{"compound": "SrBa2F6", "space_group": "P-3m1", "method": "revPBE+D3(BJ)", "me* [m_0]": 0.51}
{"compound": "YSc2Ga2N5", "space_group": "Imm2", "method": "LDA", "calculated density [g/cm^3]": 5.874, "mean distance to the closest neighbouring atom [Å]": 2.153, "unit cell dimension a [Å]": 3.120, "b-axis length [Å]": 4.524, "lattice parameter c [Å]": 15.55, "mean Ga-site bond distance (CN = 6) [Å]": 2.203}
{"compound": "PtCuAl2", "space_group": "P4/mmm", "method": "PBEsol", "formation enthalpy [eV atom⁻¹]": -0.6}
{"compound": "Hf2ZrSe6", "space_group": "P-3m1", "method": "PBE", "calculated density [g/cm^3]": 7.216, "mean distance to the closest neighbouring atom [Å]": 2.810, "unit cell dimension a [Å]": 4.479, "lattice parameter c [Å]": 12.21, "mean Se-site bond distance (CN = 4) [Å]": 2.850}
{"compound": "HfTi6C7", "space_group": "R-3m", "method": "PET-OMat-S (machine-learned potential)", "modulus of rigidity (Hill average) [GPa]": 160.6, "Young's modulus (Voigt–Reuss–Hill average) [GPa]": 393.6, "stiffness matrix element C11 [GPa]": 450.9, "stiffness matrix element C12 [GPa]": 133.5, "stiffness matrix element C13 [GPa]": 135.8, "stiffness matrix element C33 [GPa]": 437.6}
{"compound": "Ta2WMo2", "space_group": "I4mm", "system": "-1.5% biaxial strain in the (001) plane", "method": "EAM (force field)", "volume per atom [A^3/atom]": 16}
{"compound": "Co2NiSi6", "space_group": "I4/mmm", "system": "-0.8% biaxial strain in the (110) plane", "method": "PET-OMAD-S (machine-learned potential)", "elastic strain energy [meV per atom]": 1.347, "average in-plane stress (tensile positive) [GPa]": -2.111}
{"compound": "TiCoAg2Al2", "space_group": "Amm2", "method": "PET-OMat-S (machine-learned potential)", "remark": "doubtful: it relaxed to a cell whose proportions differ from the given one's by over 8%; without LO-TO splitting", "ω_max(Γ) [cm^-1]": 309}
{"compound": "ordered Mg0.5Cd0.5Se", "space_group": "Pmn2_1", "method": "PBE+D3", "remark": "doubtful: it includes the strain energy of another functional's geometry", "energy difference ΔE with respect to the I-42d ordered configuration [meV per atom]": 0.055}
{"compound": "LiPd2Tl", "space_group": "I4/mmm", "method": "PBE", "density of states N(E) averaged over approximately EF ± 0.2 eV [states/eV per atom]": 0.256, "average band velocity magnitude at EF [10⁵ m/s]": 9.620}
{"compound": "Nb3VO8", "space_group": "C222", "method": "SevenNet-0 (machine-learned potential)", "remark": "doubtful: it relaxed to a cell whose proportions differ from the given one's by over 8%", "minimum optical phonon frequency ω_min at the Γ point (imaginary modes negative) [cm^-1]": 41.42}
{"compound": "ordered HfSe1.5Te0.5", "space_group": "P-3m1", "system": "P-3m1 order with 12% unlike pairs", "method": "PBE+D3(BJ)", "density of states N(E) averaged over approximately EF ± 0.4 eV [states/eV per atom]": 0.178, "configurational energy relative to the ordered P3m1 structure containing 25% unlike pairs [meV per atom]": 0.220}
{"compound": "ordered HfS1.5Se0.5", "system": "freestanding sheet, +3% uniaxial strain in its plane, at right angles to a shortest lattice vector, other dimensions held", "method": "PET-OMat-S+D3(BJ) (machine-learned potential)", "elastic strain energy [meV per atom]": 7.999, "uniaxial stress (tension positive) [N/m]": 2.183}
{"compound": "ordered PbS0.5Se0.5", "system": "freestanding sheet", "method": "LDA", "remark": "doubtful", "valence band maximum below the vacuum level [eV]": 4.5}
{"compound": "HfTiW4", "space_group": "F-43m", "system": "+3% shear strain between [001] and [110]", "method": "r²SCAN", "density of states N(E) averaged over approximately EF ± 0.2 eV [states/eV per atom]": 0.382, "elastic strain energy [meV per atom]": 5.278, "shear stress τ [GPa]": 3.238}
{"compound": "NbTa3P4", "space_group": "Pm", "system": "+2.4% uniaxial strain along [100], other dimensions held", "method": "LDA", "density of states N(E) averaged over approximately EF ± 0.2 eV [states/eV per atom]": 0.431}
{"compound": "half-Heusler ZrCoSb", "space_group": "F-43m", "method": "MACE-MPA-0 (machine-learned potential)", "volume per atom [A^3/atom]": 19}
{"compound": "AgAuF4", "space_group": "I4/mcm", "system": "-1% biaxial strain in the (001) plane", "method": "vdW-DF-cx", "elastic strain energy [meV per atom]": 0.481, "average in-plane stress (tensile positive) [GPa]": -0.594}
{"compound": "PbBi2TiO6", "space_group": "R3", "system": "+1% biaxial strain in the (0001) plane", "method": "PBEsol", "volume per atom [A^3/atom]": 15}
{"compound": "Fe2Pt2Pd3", "space_group": "I4/mmm", "method": "r²SCAN", "remark": "doubtful: it includes the strain energy of another functional's geometry", "formation enthalpy [eV atom⁻¹]": -0.1}
{"compound": "GaInAsSb", "space_group": "R3m", "system": "+4.5% uniaxial strain along [0001]", "method": "vdW-DF-cx", "remark": "without LO-TO splitting", "ω_max(Γ) [cm^-1]": 220}
{"compound": "TaMn6Al3As3", "space_group": "P-6m2", "system": "-1.2% biaxial strain in the (0001) plane", "method": "MACE-MPA-0 (machine-learned potential)", "elastic strain energy [meV per atom]": 2.312, "average in-plane stress (tensile positive) [GPa]": -2.256}
{"compound": "LaYScAlO6", "space_group": "R3", "system": "+2.4% biaxial strain in the (10-10) plane, other dimensions held", "method": "PBE", "elastic strain energy [meV per atom]": 13.30, "average in-plane stress (tensile positive) [GPa]": 7.289}
{"compound": "TlCdVF7", "space_group": "Cmcm", "method": "r²SCAN", "max. atomic spin moment ms [μB]": 1.000}